near-interface N dangling bond back-bonded to two Si for Si3N4 on polar Al0.25Ga0.75N faces, 5.4 Å into amorphous Si3N4 from interface 1 (metal-polar Al0.25Ga0.75N(0001)/Si3N4) by TASK (remark: one site in one model; the same calculation in HSE06 missed its lab check) → energy of the +1/0 transition level relative to the valence-band edge of Al0.25Ga0.75N 0.98 eV, energy of the 0/-1 transition level relative to the valence-band edge of Al0.25Ga0.75N 1.48 eV